Calculated properties

Calculations on monoclinic ordered Ge0.125Si0.875 [Cm, #8] ((010) biaxial strain, ε = +1.6%) with DFT (r2SCAN) yield a hole mass (harmonic mean over directions) of 0.207 m_e, an energy relative to the unstrained cell of 6.831 meV/atom and a mean in-plane stress, positive in tension of 3.323 GPa.
With DFT (r2SCAN), we obtain for a sheet of ScGeBiTe4 (+0.75% biaxial strain in its plane) (remark: doubtful) an electron affinity of 5.04 eV.
Calculations on cubic TiRh3 [Pm-3m, #221] with HSE03 yield a calculated band gap of 0.00 eV. Experiment gives TiRh3 (Pm-3m) a band gap of 0 eV (a metal, no gap).
Calculations on orthorhombic C5H5Br2N [Pca21, #29] (pressure: 6 GPa) with r²SCAN+D3(BJ) yield a calculated band gap of 2.20 eV.
With DFT (r2SCAN), we obtain for monoclinic Ca8Ni3Pt [Pm, #6] a mean distance from the Pt site to its 2 nearest neighbours of 2.531 Å.
With DFT-PBEsol, we obtain for tetragonal Cs2SnBr4I2 [I4/mmm, #139] a bulk modulus of 11 GPa.
With DFT-PBEsol, we obtain for tetragonal URuSn5 [P4/mmm, #123] a density of states within about 0.2 eV of the Fermi level of 1.294 states/eV per atom, a spin polarisation near the Fermi level of 61.93 %, a shear modulus (Hill average) of 45.57 GPa, a Young's modulus (Hill average) of 117.9 GPa, an elastic constant C11 of 154.9 GPa and an elastic constant C12 of 62.85 GPa.
With DFT (LDA), we obtain for hexagonal MnGa2Al6 [P-62m, #189] (remark: doubtful: it includes the strain energy of another functional's geometry) a formation energy of -0.09 eV per atom.
Calculations on orthorhombic CoCu3Ni3 [Imm2, #44] with DFT (r2SCAN) yield a density of states within about 0.2 eV of the Fermi level of 0.899 states/eV per atom, a spin polarisation near the Fermi level of -56.92 % and a largest spin moment on one atom of 1.904 μB.
With DFT (r2SCAN), we obtain for Ti7Cr [I4/mmm] a formation energy of 0.16 eV per atom.
With DFT (LDA), we obtain for BeSe [P63/mmc] (at 4 GPa) a calculated band gap of 0.46 eV. Experiment gives BeSe (F-43m) at ambient pressure a band gap of 4.0 eV.
Calculations on Pb3Ge2Sn [I-4m2] (-0.75% biaxial strain in the (001) plane) with PET-MAD-S 1.6 (machine-learned potential) yield a volume of 33.7 Å³ per atom.
Calculations on rhombohedral FePtF6 [R-3, #148] with MVS yield a magnetic moment of 0.50 μB per atom.
With hybrid DFT (HSE06), we obtain for rhombohedral La2Co2Ga [R-3m, #166] a volume of 26.6 Å³ per atom.
Calculations on tetragonal Pb3CdSe4 [I4/mmm, #139] with hybrid DFT (HSE06) yield a calculated smallest direct gap of 0.733 eV and a median energy of the optical transitions of 3.072 eV.
Calculations on cubic Cs3SF [Pm-3m, #221] (cell parameters taken from Rb3SF) with hybrid DFT (HSE06) yield a mean distance to the nearest neighbour of 2.890 Å and a mean distance from the Cs site to its 2 nearest neighbours of 2.669 Å.